Computed values

adsorbate-free m-HfO₂(1̄11), ligand transfer O* + CH3COCl → O-CO(CH3)* + Cl*, which hands Cl to a top Hf atom (originally bonded to 6 O), simulation cell with a 1.31 nm² cross-section parallel to the surface
functional: r²SCAN+rVV10
ZPE contribution to the adsorption energy of the unreacted adsorbed state: 0.04 eV
zero-point energy correction to the reaction energy, from separated reactants to product: 0.09 eV

hydroxylated wurtzite ZnO(0001) surface with a bridging OH density of 5.6 nm⁻², reaction O-InCl2* + H2O → O-InCl(OH)* + HCl (co-reactant's ligand exchange; following O-H* + InCl3 → O-InCl2* + HCl; the grafted In is bonded to one O and one OH of the surface), cell cross-section 1.08 nm² parallel to the surface
functional: r²SCAN+rVV10
remark: the polar slab has an unscreened field
change in the pre-reaction adsorption energy on including ZPE: 0.15 eV
zero-point vibrational energy (ZPVE) correction to the reaction energy between separated reactants and separated products: -0.05 eV

bare amorphous Al2O3, etch step ClF3(g) → ClF2 (on 1 Al and 1 O) + F (on 1 Al) (ClF3 breaking its Cl-F bond), 1.11 nm² cell
functional: r²SCAN+rVV10
remark: one patch of a glass that a learned potential made
ZPE(adsorbed reactant state) − ZPE(separated reactants): 0.04 eV

(101) surface of α-cristobalite SiO₂ with 4.9 Q³ silanols per nm², reaction Ge-O-H* + Zr(NMe2)4 → Ge-O-Zr(NMe2)3* + HNMe2 (next cycle's ligand exchange; following O-H* + GeCl4 → O-GeCl3* + HCl and then O-GeCl3* + H2O → O-GeCl2(OH)* + HCl and then O-GeCl2(OH)* + H2O → O-GeCl(OH)2* + HCl and then O-GeCl(OH)2* + H2O → O-Ge(OH)3* + HCl; the grafted Ge is bonded to one O of the surface), calculated in a cell of 1.63 square nanometers
functional: r²SCAN+rVV10
vibrational zero-point contribution to the adsorption energy ΔE_ads in the pre-reaction complex: -0.01 eV
change in zero-point energy from isolated reactants to isolated products: 0.03 eV